Computed values

formula	symmetry	case	functional	highest power factor over relaxation time (300 K) [×10¹⁰ W/(m K² s)]	highest power factor over relaxation time (600 K) [×10¹⁰ W/(m K² s)]	highest power factor over relaxation time (900 K) [×10¹⁰ W/(m K² s)]
Mg2SeS	R-3m	electrons	r2SCAN with spin–orbit coupling	7.4	21	37
BaGeO4Sr	P212121, orthorhombic	electrons as charge carriers	HSE06 with spin–orbit coupling	2.6	7.1	13